{"compound": "a-InGaZnO4 surface, OH coverage 6.9 nm⁻²", "system": "reaction O-H* + O-Zr(NEtMe)3* → (O)2Zr(NEtMe)2* + HNEtMe (later ligand exchange; following O-H* + Zr(NEtMe)4 → O-Zr(NEtMe)3* + HNEtMe; the grafted Zr is bonded to one O and one OH of the surface), in-plane supercell area 1.16 nm²", "method": "HSE06-D3(BJ)//r2SCAN+rVV10", "remark": "r2SCAN+rVV10 missed its lab check on barriers; a higher saddle may lie on the way; may be largely strain; one patch of a glass that a learned potential made; other bonds change too; the forward barrier counts from a state in which a bond has already changed; the saddle covers only a later part of the step; the saddle covers only part of the step; the saddle may be that of another motion", "barrier for the back reaction of the adsorbed products [eV]": 0.99}
{"compound": "zinc-blende GaAs", "system": "As-site O next to As on the Ga site, charge +1, C3v symmetry, local vibrational mode: the only one, 2-fold degenerate", "method": "HSE06 at r2SCAN's lattice", "harmonic wavenumber for a supercell of 64 lattice sites with single-k-point sampling [cm^-1]": 423}
{"compound": "the gas-phase reaction InCl2(O2CH) → InCl2 + O2CH", "method": "CCSD(T)//PBE0-D3(BJ)", "remark": "not checked against measurements; a large T1 diagnostic; the program warned about an electronic state", "bond dissociation energy at 298 K (as an enthalpy) [kJ/mol]": 404.3}
{"compound": "HF-mediated Si–N bond breaking with H3O⁺ participation in the Si(NH2)F2-NH2 cluster model of SiN_x in aqueous media", "system": "associative route in 1 M pre-associated etchant with 3 extra explicit solvent waters", "method": "r2SCAN-D4/SMD//B3LYP-D4", "remark": "this method missed its lab check", "ΔG_TS1 referenced to the separate reactants (Si–F bond making and H transfer, T = 25 °C) [kJ/mol]": 11.2}
{"compound": "rhombohedral Bi2Te3", "space_group": "R-3m", "system": "Fe on Bi's site", "method": "HSE06 hybrid DFT", "remark": "this method missed its lab check", "highest thermodynamically stable charge state [e]": 0.00, "q_min (lowest stable charge state) [e]": -1}
{"compound": "oxidation of the Ge-Ge bond of cluster-model germanium, GeH2(OH)-GeH3, by peracetic acid (PAA) with added HF in water", "system": "+3 explicit H2O, [preassociated etchant] = 1 M, stepwise oxidation", "method": "ωB97M-V/C-PCM//B3LYP-D4", "remark": "this method missed its lab check; probably too high, as this functional overestimates saddles with a long O-O bond; ωB97M-V's barriers for Ge and SiGe are far above those from measured etch rates", "ΔG‡(25 °C, largest rise from reactants or any earlier minimum) [kJ/mol]": 109.6, "log10 of the pseudo-first-order Eyring rate constant per bond in s⁻¹ at 25 °C and 1 mol/L preassociated etchant": -6.4}
{"compound": "self-supporting (101)-cut sheet of tetragonal anatase (I41/amd) TiO2 made up of 6 layers of cations", "system": "2×1 cell, bare, 1 Mg_Ti + 1 V_O per 39 Å² cell, dopants in the second cation layer", "method": "one-shot HSE06 on r2SCAN+rVV10 orbitals and geometries", "remark": "not checked against measurements; one-shot gaps come out too wide in this compound; the k-mesh can miss a band edge", "EA (surface nearest the dopants) [eV]": 3.81, "electron affinity (EA) at the face farther from the dopants [eV]": 4.19, "calculated electronic band gap (counting any surface states) [eV]": 4.2}
{"compound": "C", "space_group": "#227", "system": "H interstitial next to Si on a lattice site, total magnetic moment 0 μB for q = +1 and 1 μB for q = 0, metastable configuration at q = +1", "method": "HISS", "remark": "the pair isn't bound at some charges; this method missed its lab check", "charge-state transition level (+/0) referenced to the VBM [eV]": 2.21, "donor ionization energy (+/0) [eV]": 3.81}
{"compound": "amorphous InZnO_x (In/Zn = 5/1)", "system": "In atom (with a share of the trapped electrons; neighbours O at 2.04, 2.13, 2.16 and 2.38 Å; nearest metal In at 2.83 Å; 2.45 Å from the defect) at interstitial H (charge -1; as a hydroxyl; nearest metals In at 2.4 Å, Zn at 2.5 Å, In at 2.7 Å, In at 2.9 Å and In at 2.9 Å)", "method": "HSE06 ΔSCF on r2SCAN geometries", "remark": "not checked against measurements; a learned potential made the glass; it may ionize in a larger cell; metals trap two of the electrons, and in HSE06 such forms are almost never as stable as charge +1; without the cell's charged background, about 0.2 eV higher per unit of positive charge", "core-electron binding energy shift ΔCEBE of In 3d from the In mean in the defect-free film [eV]": -0.52}
{"compound": "Li/P co-doped rocksalt GaN with 4.17% Li and 4.17% P on the cation sites", "system": "0 GPa, Ga44Li2P2N48 quasirandom supercell, single configuration", "method": "r2SCAN+rVV10", "effective coordination number (ECN) of N": 5.4, "d_mean(N), bond length [angstrom]": 2.065}
{"compound": "Ti", "space_group": "#194", "system": "Ir on a lattice site", "method": "r2SCAN meta-GGA", "Ir site moment, m(Ir) [μ_B]": 0, "V_rel [Å3]": -6.3, "closest Ir-Ti contact [angstrom]": 2.75}
{"compound": "amorphous GaZnO_x (Ga/Zn = 1/2)", "system": "O atom (neighbours Ga at 1.82 Å (which has 4 O), Zn at 1.92 Å (4 O), Zn at 1.93 Å (4 O); 2.99 Å from the defect) at an O vacancy (charge 0; the missing O was bonded to 4 Zn; nearest metals Zn at 1.5 Å, Zn at 1.5 Å, Zn at 1.8 Å, Ga at 2.9 Å and Zn at 3.0 Å), broadened by 1 eV, energy scale aligned to the experimental peak of ZnO", "method": "LAK with a full core hole on r2SCAN geometries", "remark": "such values missed their lab check; a learned potential made the glass", "leading-edge position of the O K-edge XAS at σ_abs = 0.25 Mb [eV]": 532.10, "E_centroid (O K-edge XAS, 528–548 eV) [eV]": 538.56, "photon energy of the 1st of 2 absorption maxima at the oxygen K edge [eV]": 537.2, "position of the 2nd of 2 oxygen K-edge absorption peaks [eV]": 545.0}
{"compound": "homogeneous gas reaction in which WO2(CH3)Cl and Al(CH3)3 swap ligands to yield WO2(CH3)2 and Al(CH3)2Cl", "method": "r2SCAN-D4//ωB97X-D3(BJ)", "remark": "not checked against measurements; the saddle lies below the separated products", "activation enthalpy at 298 K relative to the separated reactants on the singlet surface [kJ/mol]": -48.3}
{"compound": "pristine m-HfO2(001)", "system": "ordered monolayer of the carboxylic acid C12H24O3 (R-COOH → RCOO* + H*, R = 11-hydroxyundecyl, H* on a surface anion), 2-molecule cell, 2.53 molecules/nm²", "method": "r2SCAN+rVV10 on rev-vdW-DF2 geometries", "remark": "this kind of calculation missed its lab check; such changes were mostly too negative; the surface may rebuild to a lower form; includes a rearrangement of the surface", "work function shift relative to the uncoated surface, from the vacuum potential step in the absence of band bending [eV]": -1.75}
{"compound": "reaction Al(N(CH3)2)2* → Al(N(CH3)2)* + N(CH3)2* on Al/Rh-terminated RhAl(110) precovered with 11.9 Al per nm²", "system": "slab cell with a surface area of 1.01 nm²", "method": "RPBE//rev-vdW-DF2", "intrinsic activation energy of the surface step, from the adsorbed reactant [eV]": 1.00, "E_a of the reverse step, with the products adsorbed apart as the reference [eV]": 1.11, "coverage-induced shift of the transition-state energy from its clean-surface value, both relative to the gas phase [eV]": 0.39}
{"compound": "(Zn, W) co-doped monoclinic Hf0.5Zr0.5O2 (P21/c) with 6.25% Zn and 6.25% W on the cation sites", "system": "0 GPa, Hf14Zr14Zn2W2O64 quasirandom supercell, single configuration", "method": "r2SCAN meta-GGA", "remark": "not checked against measurements", "shortest lattice parameter of the pseudocubic cell [angstrom]": 5.120, "b_pc (a_pc ≤ b_pc ≤ c_pc) [angstrom]": 5.181, "longest pseudocubic lattice constant [angstrom]": 5.300}